Computed values

Crystal  Space group  System  Theory  Calculated minimum vertical band gap [eV]
ordered W$_{0.75}$Mo$_{0.25}$Se$_{2}$  P$\bar{6}$m2  -1.2% equibiaxial strain in (0001)  LDA  1.361